{"formula": "Pt2SSe3", "sg": "P3m1", "case": "+2.4% uniaxial strain along [11-20]", "xc": "optB88-vdW", "remark": "doubtful", "density of states within about 0.2 eV of the Fermi level [states/eV per atom]": 0.212}
{"formula": "Pd4GeSi", "sg": "C2/m", "xc": "MACE-MPA-0 (machine-learned potential)", "remark": "doubtful", "volume [Å³ per atom]": 16}
{"formula": "TbCoB4", "sg": "Pbam", "xc": "GGA-PBE", "lattice constant a [Å]": 5.902, "lattice constant b [Å]": 11.44, "lattice constant c [Å]": 3.393}
{"formula": "HfSnS4", "sg": "P2/m", "xc": "PBE+D3(BJ)", "remark": "without LO-TO splitting", "top optical phonon [cm⁻¹]": 327}
{"formula": "Nb5Mn5Si6", "sg": "P31m", "xc": "PET-OMat-S (machine-learned potential)", "shear modulus (Hill average) [GPa]": 82.77, "Young's modulus (Hill average) [GPa]": 211.3, "elastic constant C11 [GPa]": 274.8, "elastic constant C12 [GPa]": 114.7, "elastic constant C13 [GPa]": 86.00, "elastic constant C33 [GPa]": 295.0}
{"formula": "Ba2ZrSnO6", "sg": "Fm-3m", "xc": "WC", "hole mass (harmonic mean over directions) [m_e]": 1.174}
{"formula": "Sn2GeSi7", "sg": "R3m", "case": "+1.5% biaxial strain in the (0001) plane", "xc": "PET-OMAD-S (machine-learned potential)", "volume [Å³ per atom]": 23}
{"formula": "Pt2Ni2SiGe3", "sg": "Pm", "xc": "GGA-PBEsol", "lattice constant a [Å]": 5.380, "lattice constant b [Å]": 3.573, "lattice constant c [Å]": 5.991, "density [g/cm³]": 10.87, "mean distance to the nearest neighbour [Å]": 2.376, "β of the conventional cell [°]": 90.11}